Computed values

LDA gives Sr2SnTiO6 (space group P4/mmm, #123) (external pressure of 12 GPa) (remark: doubtful) an electron band mass of 1.47 m_0.
PBEsol gives Mg2Zn2S3Se (space group P3m1, #156) an electron band mass of 0.19 m_0.